DFT results

| formula | case | functional | remark | ΔE_vac relative to the adsorbate-free surface [eV] |
|---|---|---|---|---|
| Si(100)-(2×1), with one OH and one H on each dimer, and every OH on the same side of the row | reacted RuO4 (split into O2Ru (on Si) and 2 × O (on Si)), coverage 0.85 per nm² | r²SCAN on r²SCAN+rVV10 geometries | other products may be lower | 0.37 |
| α-cristobalite SiO2(101) surface with 4.9 single silanol groups per nm² | adsorbed product of the step O-AlMe2* + O3 → O-AlMe(CH2-OOOH)* (earlier: AlMe3 monomer binds at O-H and loses Me as CH4), θ = 0.61 nm⁻² | r²SCAN on r²SCAN+rVV10 geometries | the product may have lower forms | 0.03 |
| clean α-Al2O3(0001) surface | reacted SiH2I2 (split into SiH (on O), H (on Al) and 2 × I (on Al)), θ = 0.73 nm⁻² | r²SCAN on r²SCAN+rVV10 geometries | other products may be lower | 1.73 |
| OH-terminated amorphous InGaZnO4 (6.9 OH nm⁻²) | intact adsorbed ZrCl4, θ = 0.86 nm⁻² | r²SCAN on r²SCAN+rVV10 geometries | one small patch, and a learned potential made the glass; the surface is metastable, as it has a lower form; a bond of the surface opens | 1.39 |
| hydroxylated m-HfO2(-111) slab with 2.3 singly coordinated and 2.3 bridge-bonded OH groups per nm² of surface | intact adsorbed SiMe3Cl, θ = 0.76 nm⁻² | r²SCAN on r²SCAN+rVV10 geometries | at best metastable, as a reacted form is lower | -0.67 |
| β-Si3N4(0001) termination carrying 6.0 NH2 + 6.0 NH per nm² | adsorbed product of the step N-H* + Si(OEt)4 → N-Si(OEt)3* + EtOH, θ = 0.67 nm⁻² | r²SCAN on r²SCAN+rVV10 geometries | the product may have lower forms | 0.11 |
| AlN(10-10), with one NH2 on each top Al and one H on each top N | adsorbed product of the step N-H* + N-AlEt2* → (N)2AlEt* + C2H6 (earlier: AlEt3 monomer binds at N-H and loses Et as C2H6), coverage 1.08 per nm² | r²SCAN on r²SCAN+rVV10 geometries | the product may have lower forms | 0.09 |